Computed values

Cs2CaCd2Te4 in C2/m
functional: BEEF-vdW
calculated minimum direct energy gap: 1.465 eV

CaAgRhH6 in F-43m, -1.5% strain applied along the [001] axis
functional: DFT (LDA)
calculated minimum direct energy gap: 2.995 eV

RbCs4AuP2 in R-3m
functional: DFT-HSE06
calculated minimum direct energy gap: 1.763 eV

defect chalcopyrite ZnIn2Se4
functional: r²SCANh
calculated minimum direct energy gap: 2.017 eV
measured: smallest direct gap = 1.82 eV (thiogallate, 300 K, optical)

Au2SiS3 in Cc
functional: DFT-HSE06
calculated minimum direct energy gap: 3.179 eV
directional harmonic mean hole mass ⟨1/mh*⟩⁻¹: 0.730 mₑ
shear modulus (VRH average): 12.42 GPa
Young's modulus E in the Hill approximation: 29.06 GPa
polycrystalline Poisson's ratio ν (Hill average): 0.170
longitudinal sound velocity vl (polycrystalline): 2.275 km/s

K2NbBiO6 in Fm-3m
functional: QSGW
calculated minimum direct energy gap: 2.915 eV

BeZn3S4 in R3m, +2.4% strain applied along the [1-100] axis
functional: PBE0
calculated minimum direct energy gap: 4.399 eV

HfTiO4 in P2/c
functional: DFT-HSE06
calculated minimum direct energy gap: 4.504 eV